Calculated properties

Compound; Symmetry; Case; Theory; Remark; Result
BaSrTi₂O₆ (110) surface; I4mm, No. 107; terminated by BaSrO₂ over Ti₂O₄ and, on the other side, terminated by Ti₂O₄ over BaSrO₂; r2SCAN; -; "average surface energy 1.16 J m⁻²; height of occupied surface states above the valence-band maximum (VBM) 0.87 eV; average of the principal surface stresses (mean of both faces, tension positive) 1.9 N/m"
alpha-Fe2O3; R-3c; neutral O vacancy, O-rich; r2SCAN+U; -; change in total magnetic moment 0.0 Bohr magnetons
wurtzite ZnO; P6₃mc, No. 186; Na_Zn-V_O; HSE06; a level of Na_Zn may be missing; "binding energy Eb for p-type limit, EF = Ev (> 0 is attractive) 1.31 eV; binding energy Eb for EF = Ev + Eg/2 (> 0 is attractive) 1.31 eV; binding energy Eb for n-type limit, EF = Ec (> 0 is attractive) 0.24 eV; binding energy Eb for neutral pair from neutral constituents (> 0 is attractive) 2.21 eV"
TmTaO4; P2/c; (001) surface, ending in half a plane of O over half a plane of O and O, from the bulk band edges; r2SCAN; 4f levels left out; ionisation energy 8.05 eV